Computed values

* ZrTaSi4 (space group F222), on the lattice of TiTaSi4: PBEsol mean distance to the nearest neighbour 2.529 Å, mean distance from the Zr site to its 14 nearest neighbours 2.829 Å
* LiBiTi₂O₆ (space group P4/mmm): SevenNet-0+D3(BJ) (machine-learned potential) shear modulus (Hill average) 70.31 GPa, Young's modulus (Hill average) 187.2 GPa, elastic constant C11 324.5 GPa, elastic constant C12 107.3 GPa, elastic constant C13 125.2 GPa, elastic constant C33 300.9 GPa